Computed values

According to r2SCAN meta-GGA, hexagonal gallium nitride (GaN) in P6_3mc (wurtzite structure, under a constant hydrostatic tension of 2 GPa, in tension along [0001], other stresses relaxed, stress and strain counted from the hydrostatic state) has a ΔV/V0 at 1% tensile strain of 0.6 %, a ΔV/V0 at 2.5% tensile strain of 1.7 %, a ΔV/V0 at 5% tensile strain of 3.4 %, a ΔV/V0 at 7.5% tensile strain of 5.4 %, a ΔV/V0 at 10% tensile strain of 7.5 % and a ΔV/V0 at 12.5% tensile strain of 9.9 %.
At the r2SCAN-D4//ωB97X-D3(BJ) level, the gas-phase ion-pair formation e⁻ + Y(NH2)2 → Y(NH2)⁺ + NH2⁻ + e⁻ (remark: not checked against measurements) shows a thermodynamic threshold (T = 0 K) of 9.02 eV.
According to rev-vdW-DF2, the reaction Ru(C6H6)* + O* → Ru* + cyclo[CH(O)CHCHCHCHCH]* on Ru(10-11) (remark: this method missed its lab check; the saddle is only one stage's, and another may be higher; DFT didn't follow the whole path) has an energy barrier measured from the isolated adsorbed reactants of 2.28 eV.
According to r2SCAN meta-GGA, a Ga atom (neighbours O at 1.86, 1.89 and 1.89 Å; nearest metal Ga at 2.80 Å; 1.6 Å from the defect) with the most spin in its sphere at an O vacancy (charge +1; the missing O was bonded to 3 Ga; nearest metals Ga at 1.6 Å, Ga at 1.8 Å, Ga at 2.1 Å, Ga at 3.2 Å and Ga at 3.9 Å) in amorphous indium gallium oxide with an atomic In:Ga ratio of 1:5 (remark: a learned potential made the glass; this form is never the stable one in HSE06) has a spin-up minus spin-down s-electron count in the atomic PAW sphere of 0.082 electrons, an on-site p spin magnetisation within the PAW radius of 0.097 electrons and an on-site d spin population (PAW sphere) of 0.014 electrons.
At the r2SCAN meta-GGA level, a Ga atom (bonded to 4 O; to 5 O without the defect; 2.58 Å from the defect) at an O vacancy holding two H (charge +2; as one H on metal and a hydroxyl; the missing O was bonded to 1 In and 2 Ga; nearest metals Ga at 1.8 Å, In at 2.1 Å, Ga at 2.2 Å, In at 3.3 Å and Ga at 3.6 Å) in amorphous indium gallium oxide with an atomic In:Ga ratio of 1:2 (remark: such values missed their lab check; a learned potential made the glass; the structure isn't a minimum in HSE06) shows a ⁷¹Ga NMR quadrupolar coupling parameter C_Q of 15.9 MHz and a ηQ of 0.29.
At the rev-vdW-DF2 level, BCl3 on the bare iridium (111) surface (coverage 0.98 per nm², intact) (remark: the same calculation in r2SCAN+rVV10 missed its lab check; at best metastable, as a reacted form is lower in r2SCAN+rVV10) shows an Ead (negative values indicate attraction to the surface) of -1.12 eV.
At the rev-vdW-DF2//r2SCAN+rVV10 level, the reaction [C2H3O2]* + Ru(tmm)(CO)3 → [C2H3O2]Ru(tmm)(CO)2* + CO (Ru(tmm)(CO)3 = tricarbonyl(trimethylenemethane)ruthenium) at a full inhibitor layer of acetic acid (bound by AcOH + OH* → C2H3O2* + H2O; 5.4 per nm²) on amorphous Al2O3 with 7.2 OH per nm² (1.11 nm² cell) (remark: not checked against measurements; one patch of a glass that a learned potential made; the reference layer relaxed to a lower form; the slab has a lower form) shows a reaction energy with the products still adsorbed, referenced to the separated reactants of 0.74 eV and a net reaction energy with reactants and products at infinite separation of 0.89 eV.
According to r2SCAN + T-matrix and Boltzmann transport, a substitutional tantalum impurity at the gallium site (Ta_Ga) in monoclinic gallium(III) oxide (octahedral Ga site, charge +2, no free-carrier scattering, 1e20 defects/cm³, averaged over directions) (remark: this method missed its lab check on dopants that give free carriers; the defect's scattering is probably a little low; probably a little high, from the phonon mesh) has a drop in κ_lat at room temperature of 27 % and a defect-induced thermal resistivity at room temperature of 20 m K/kW.
According to r2SCAN with HSE06 band edges, a substitutional rhenium impurity at the zirconium site (Re_Zr) in tetragonal zirconium dioxide (ZrO2) in P4_2/nmc (in the growth that favours it most, with chemical potentials relative to the elements of 0 eV for Re and -6.23 eV for Zr) (remark: not checked against measurements) has a charge-state +3 formation energy (EF at the VB maximum) of -6.57 eV, a charge-state +2 formation energy (EF at the VB maximum) of -4.38 eV, a charge-state +1 formation energy (EF at the VB maximum) of -1.77 eV, a charge-state 0 formation energy (EF at the VB maximum) of 2.12 eV, a charge-state -1 formation energy (EF at the VB maximum) of 6.52 eV and a midgap formation energy of 1.09 eV.
At the CCSD(T)//ωB97X-D3(BJ) level, the splitting of a free NbH3 molecule into neutral NbH2 and H fragments (remark: not checked against measurements; a structure keeps a stray imaginary mode) shows a dissociation energy at 0 K of 2.73 eV.
At the r2SCAN-D4//ωB97X-D3(BJ) level, gaseous SMe (name: methanethiyl radical) (remark: this method's mean absolute error is over its lab check's limit) shows an adiabatic electron affinity (AEA) of 1.70 eV.
According to r2SCAN with a full core hole, an O atom (neighbours Ga at 1.81 Å (which has 4 O), Zn at 2.01 Å (4 O), In at 2.13 Å (5 O); 2.88 Å from the defect) at an O vacancy (charge 0; the missing O was bonded to 1 In and 2 Ga; nearest metals Ga at 1.5 Å, Ga at 1.7 Å, In at 2.4 Å, In at 3.2 Å and Ga at 3.6 Å) in melt-quenched amorphous InGaZnO4 (quench rate 3 K/ps) (1 eV broadening, energy scale calibrated to ZnO's measured peak) (remark: such values missed their lab check; a learned potential made the glass) has a photon energy at which the O K-edge absorption cross section first reaches 0.25 Mb of 531.91 eV, a spectral centroid Ec of the oxygen K-edge absorption in the range 528 to 548 eV of 538.50 eV, a position of the 1st of 3 absorption peaks at the O K edge of 534.2 eV, an energy of the 2nd of 3 peaks in the O K-edge XANES of 537.9 eV and an O K-edge XAS peak energy E_peak (3rd of 3) of 546.0 eV.
According to HSE06 hybrid DFT, Br on Te's site in free-standing monolayer 2H-MoTe2 (remark: the spin is unsure; may be a broken-symmetry spin state; such sites, shapes and spins missed their lab check) has a spin magnetic moment per supercell, charge state -1 of 2 Bohr magnetons.
According to LAK on r2SCAN geometries, an In atom (bonded to 5 O at 2.06 to 2.23 Å) in amorphous In2O3 (defect-free, quenched sample 4) (remark: such values missed their lab check, which had only other elements; a learned potential made the glass) has a ¹¹⁵In NMR quadrupolar coupling parameter C_Q of 123 MHz.
According to HSE06 hybrid DFT, O_i defect in amorphous In-Ga oxide, cation ratio In:Ga = 2:1 (at a site where it rests at charge 0 as a peroxide ion, with O bonded to In at 2.18 Å, In at 2.23 Å, In at 2.26 Å, and O bonded to In at 2.17 Å, In at 2.43 Å, In at 2.56 Å) (remark: a learned potential made the glass; not checked against measurements, and a related check on crystals missed; the RPA puts such levels lower in energy; one site in one model) has a (0/-2) thermodynamic transition level below the conduction band edge of 0.77 eV.
According to ωB97M-V//ωB97X-D3(BJ), the ligand-exchange pathway from MoOF4 + AlH3 to MoH(O)F3 + AlH2F in the gas phase has an Eckart-barrier tunneling enhancement factor at the highest saddle point at 100 °C of 1, an Eckart-barrier tunneling enhancement factor at the highest saddle point at 200 °C of 1, an Eckart-barrier tunneling enhancement factor at the highest saddle point at 300 °C of 1 and an Eckart-barrier tunneling enhancement factor at the highest saddle point at 400 °C of 1.